First-principles data

Crystal  Space group  Method  Computed E_gap [eV]
Ca7Mg5Te4O24  P-4  DFT-HSE06  5.07
LaO(IO3)  Pca2_1  DFT-HSE06  4.11
BaBeS2  I-42d  DFT-HSE06  3.08
ordered CaAl2Te0.25Se3.75  P2  DFT-r2SCAN  3.37